First-principles data

We ran HISS on N replacing O near the amorphous SiO2/amorphous InGaZnO4 interface (structural model 2) (6.4 Å from interface 1 on the amorphous InGaZnO4 side) (remark: one site in one model; a metastable level in HSE06; includes a wider rearrangement of the stack; an unsure charge correction; the same calculation in HSE06 missed its lab check) and found that its trap energy ET − EV for the +3/+2 transition, with respect to the a-InGaZnO4 valence band is 1.99 eV.